diamond cubic silicon, interstitial Zr, charge +2, spin 1, about C3v symmetry, nucleus: Zr with 10 Si at 2.52 to 2.85 Å, part of the defect and with the most spin by DD-PBE0 on HSE06 geometries => net spin on the atom (in its Voronoi cell) 0.579 electrons
4H-silicon carbide, complex formed by substitutional B on the C site and a C-site vacancy, 4H polytype, charge 0, spin 1/2, on the quasi-cubic site of C and the quasi-cubic site of C, about C1 symmetry, nucleus: Si with 3 C at 1.87 to 1.92 Å, 3.21 Å from the atom with the most spin by hybrid DFT (HSE06) => net spin on the atom (in its Voronoi cell) 0.177 electrons, net s spin on the atom (in its PAW sphere) 0.020 electrons, net p spin on the atom (in its PAW sphere) 0.058 electrons, net d spin on the atom (in its PAW sphere) 0.006 electrons
alpha-quartz silicon dioxide in P3221, complex formed by substitutional As on the Si site and an O-site vacancy, charge 0, spin 1/2, about C1 symmetry, nucleus: Si with 3 O at 1.62 to 1.63 Å, with the most spin by DD-PBE0 on HSE06 geometries => net spin on the atom (in its Voronoi cell) 0.532 electrons
HfO2 in Pca21, vacancy of Hf next to a vacancy of O, charge -1, spin 1/2, on the O site with 3 Hf at a mean 2.10 Å, about C1 symmetry, nucleus: Hf with 7 O at 2.08 to 2.23 Å, 2.08 Å from the atom with the most spin by hybrid DFT (HSE06) (remark: this charge is never the stable one; the electron may be partly the host's own) => net spin on the atom (in its Voronoi cell) -0.006 electrons, net d spin on the atom (in its PAW sphere) -0.007 electrons
β-silicon nitride in P63/m, complex formed by substitutional Al on the Si site and interstitial O, charge 0, spin 1/2, about C1 symmetry, nucleus: Si with 4 N at 1.71 to 1.81 Å, 2.67 Å from the atom with the most spin by r2SCAN on HSE06 geometries => net spin on the atom (in its Voronoi cell) 0.009 electrons